FePSe (P2<sub>1</sub>/c, no. 14) by r²SCAN → density 6.36 g/cm³, energy above competing phases 126 meV/atom, cohesive energy 3.79 eV/atom; vs lab value: density 6.2 g/cm³ (arsenopyrite type, 298 K, X-ray density)